Simulation summary

Formula, System, Method, Remark, Result
"C inserted interstitially at a Σ3 symmetric tilt grain boundary in BCC Mo (boundary plane (111), tilt axis [1-10])", "1 C/(0.17 nm² GB), tension ⊥ GB, T = 0 K, fixed lateral cell, 30-site bicrystal, min. width 4.5 Å, GB–GB distance 14 Å, ε vs. clean bicrystal length, tension > 0", r2SCAN meta-GGA, -, normal stress at 0% strain -5.4 GPa; normal stress at 3% strain 6.6 GPa; normal stress at 6% strain 16.0 GPa; normal stress at 9% strain 23.2 GPa; normal stress at 12% strain 28.4 GPa; normal stress at 15% strain 31.8 GPa
perfect crystal of C11b WSi2, "T = 0 K, pulled ⊥ (101), fixed transverse lattice, no shear, minimal cell (no slip possible), σ > 0 in tension", r2SCAN meta-GGA, not fully relaxed, normal stress at 30% strain 30.9 GPa
interstitial B at the Σ9 (114)[1-10] symmetric tilt grain boundary in bcc W, "one B atom per 0.21 nm² of boundary, pulled along its normal at 0 K with the lateral lattice held, 34-site bicrystal 4.5 Å across at its narrowest with boundaries 13 Å apart, strain counted from the clean bicrystal's length, tension positive", GGA-PBEsol, -, normal stress at 18% strain 45.1 GPa; normal stress at 21% strain 47.3 GPa